Computed values

According to r²SCAN+rVV10, Mo(CO)6 adsorbed on a full inhibitor layer of trimethoxy(phenyl)silane (bound by SiPh(OMe)3 → SiC8H11O2* + CH3O*; 1.1 per nm²) on clean TiN(100) (simulation cell cross-section 1.78 nm²) (remark: not checked against measurements) has a molecular adsorption energy (negative if bound) of -1.09 eV.

According to optB88-vdW//r²SCAN+rVV10, tetrakis(dimethylamido)hafnium adsorbed on a full inhibitor layer of (dimethylamino)dimethyl(octyl)silane (bound by SiMe2(nOct)(NMe2) + H* → SiC10H23* + C2H7N; 2.8 per nm²) on amorphous SiO2 with 4.1 OH per nm² (1.45 nm² cell) (remark: not checked against measurements; one patch of a glass that a learned potential made; the slab has a lower form) has a molecular adsorption energy (negative if bound) of -1.32 eV.

At the rev-vdW-DF2//r²SCAN+rVV10 level, methoxo(methyl)bis(methylcyclopentadienyl)hafnium adsorbed on amorphous HfO2 with 6.7 × 10¹⁴ F atoms/cm² (simulation cell cross-section 1.19 nm²) (remark: not checked against measurements; one patch of a glass that a learned potential made; the slab has a lower form) shows a molecular adsorption energy (negative if bound) of -1.58 eV.

According to r²SCAN+rVV10, tris(tert-butoxy)(hydroxy)silane adsorbed on a full inhibitor layer of (dimethylamino)trimethylsilane (bound by SiMe3(NMe2) → SiC5H14N* + ½ H2; 2.0 per nm²), less one molecule per cell, on clean tungsten (110) surface (simulation cell cross-section 1.48 nm²) (remark: not checked against measurements) has a molecular adsorption energy (negative if bound) of -1.42 eV.